First-principles data

Compound & Symmetry & Functional & Electron density of states mass [m_e] & Effective density of conduction states at 300 K [per cm³] & Distance to the next conduction band [eV] & Hole mass [m_e] & Hole density of states mass [m_e] & Effective density of valence states at 300 K [per cm³] \\
\hline
cesium lithium strontium chloride (CsLiSrCl4) & P2_1/m & r2SCAN+rVV10 & 0.46 & 7.7e+18 & 0.87 & 1.8 & 3.8 & 1.9e+20 \\
copper cadmium fluoride (Cu2CdF8) & I422 & r2SCAN & 8.6 & 6.4e+20 & 0.00 & 11 & 15 & 1.5e+21 \\